Computed values

Calculations on Mg2La3Sn (space group Cmmm) with SG4 yield a V/N of 30 Å³/atom. With r2SCAN+rVV10, we obtain for ordered Zn0.5Cd0.5AsP (space group P1, no. 1) a mixing enthalpy with respect to I212121 CdAsP and I212121 ZnAsP of -3.974 meV atom⁻¹. With DFT-HSE06, we obtain for Nb2Cr3Mo (space group R-3m) a polycrystalline longitudinal elastic wave velocity v_l of 6.158 km s⁻¹, a shear sound speed (polycrystalline) of 2.426 km s⁻¹ and a θ_D from the mean sound velocity of 336.5 K. With MACE-MPA-0 (machine-learned potential), we obtain for LaCeIr2Ga6 (space group Amm2, no. 38) (+2% (001) biaxial strain) a V/N of 20 Å³/atom. Calculations on CoPdCu2N (space group P4/mmm, no. 123) (-1.5% (001) biaxial strain) with DFT-r2SCAN yield a net magnetic moment μ of 0.4 μ_B/atom. With DFT-r2SCAN, we obtain for CsLiTe (space group P-6m2, no. 187) a formation energy per atom of -1.2 eV/atom. With DFT-r2SCAN, we obtain for ordered GaP0.4As0.6 (space group I-4m2, no. 119) an a of 3.946 angstrom, a lattice parameter c of 27.89 angstrom, a density ρ of 4.859 g/cc and a mean nearest-neighbour (NN) spacing of 2.410 angstrom. Calculations on Cs2H2S (space group C2/c, no. 15) with WC yield a conduction-band effective mass of 0.47 mₑ. Calculations on Ge2C3 (space group R3m, no. 160) with HSEsol yield a calculated direct band gap of 0.722 eV. Calculations on gallium antimonate (GaSbO4) (space group C2/m, no. 12) (in the ScSbO4 lattice) with DFT-HSE06 yield a calculated E_gap of 2.2 eV. With DFT (LDA), we obtain for magnesium boronitride (Mg3BN3) (space group P4/mmm, no. 123) (under 10 GPa pressure) (remark: without LO-TO splitting) a maximum zone-center phonon frequency (no LO-TO splitting) of 1819 1/cm. With WC, we obtain for Zr2AgIn (space group Pmmm, no. 47) a N(E) within ~0.2 eV of E_F of 0.884 states/eV per atom and a mean Fermi velocity ⟨v_F⟩ of 4.263 10⁵ m/s.